Simulation summary

Compound  Case  Method  Lower end of the Cu–Cu bond-length range [angstrom]  Upper end of the Cu–Cu bond-length range [angstrom]  Surface–adsorbate Cu–F bond length [angstrom]
bare Cu(111)  surface Cu atom (bonded to 9 Cu, and to F of the adsorbate; 0.1 Å above the adsorbate-free surface's top heavy atom; one of 2 alike) beside intact adsorbed AlF3, coverage 1.14 per nm²  r2SCAN+rVV10  2.51  2.56  2.28